Computed values

intermetallic Cr2Ga (I4/mcm) was studied in PBEsol, where its volume equals 12.7 Å³/atom.